Simulation summary

DFT-PBEsol gives Sc3CoAg2 (space group Cmmm) (+1.2% biaxial strain parallel to (001)) a mean atomic volume of 17.9 Å³ per atom.